Calculated properties

When a (110)-oriented surface of cubic InN (5.3 Å slab) is calculated with PBE+D4 (remark: doubtful: it includes the strain energy of another functional's geometry), the surface energy γ is 1.60 J/m^2.

When a (0001)-oriented surface of alpha-quartz GeO2 in P3221, #154 (19.0 Å slab) is calculated with DFT (PBEsol), the average distance from each atom to its closest neighbor is 1.749 Å, the vertical distance between the film's topmost and bottommost nuclei is 16.44 Å and the minimum nearest-neighbour distance is 1.738 Å.